{"formula": "clean distorted cubic-phase TaN(100)", "case": "reaction Si(nPr)(OMe)3 → C6H15O3Si* + H* (by C-H scission, on the surface's metal atoms; Si(nPr)(OMe)3 = trimethoxy(propyl)silane), A = 1.54 nm² per cell", "xc": "r²SCAN+rVV10", "remark": "a structure isn't fully relaxed; its electronic state is in doubt; the ideal slab's distortion is peculiar to this cell", "Bader charge of the reacting Ta atom at the transition state [e]": 1.88, "Bader charge of the reacting C atom at the transition state [e]": -0.93, "Bader charge of the reacting H atom at the transition state [e]": -0.18}
{"formula": "clean Ta(110)", "case": "reaction HfCl4 → HfCl3* + Cl* at a full inhibitor layer of aniline (bound by aniline → C6H6N* + ½ H2; 2.4 per nm²), less one molecule per cell,, A = 1.23 nm² per cell", "xc": "r²SCAN+rVV10", "Bader charge of the reacting Ta atom at the transition state [e]": 0.22, "Bader charge of the reacting Hf atom at the transition state [e]": 1.63, "Bader charge of the reacting Cl atom at the transition state [e]": -0.71}